DFT results

* ordered PbMo0.5W0.5O4 in I-4, tetragonal: DFT-PBEsol D_calc 7.710 g cm⁻³, nearest-neighbor distance averaged over all atoms 1.923 angstrom, length of lattice vector a 5.447 angstrom, c-axis lattice parameter 11.94 angstrom, average distance between W and its 4 nearest neighbours 1.800 angstrom, average distance between Mo and its 4 nearest neighbours 1.781 angstrom [expt.: PbMo0.5W0.5O4 (alloy, tungstenian wulfenite (chillagite), I41/a): density = 7.5 g/cm³ (single crystal, natural mineral, specific gravity, W:Mo about 1:1)]
* ordered Al0.75In0.25N in P-43m, cubic: DFT-PBEsol D_calc 4.512 g cm⁻³, nearest-neighbor distance averaged over all atoms 1.939 angstrom, length of lattice vector a 4.525 angstrom, average distance between In and its 4 nearest neighbours 2.110 angstrom, average distance between Al and its 4 nearest neighbours 1.915 angstrom